First-principles data

tetragonal Ta2W2Mo [I4mm, #107], (110) slab, 6.8 Å slab by PET-MAD-S 1.6 (machine-learned potential) -> E_surf 3.07 J/m²
rutile MgF2 [P42/mnm], (001) surface, 7.6 Å film by rVV10 -> conduction band minimum below the vacuum level 2.21 eV
monoclinic Hf2W2N5 [C2/m, #12], (010) slab, 4.3 Å slab by PET-OMat-S (machine-learned potential) -> E_surf 1.02 J/m²
L21 LuAu2In, (110) slab, 9.8 Å slab by CHGNet 0.3.0 (machine-learned potential) -> E_surf 0.38 J/m²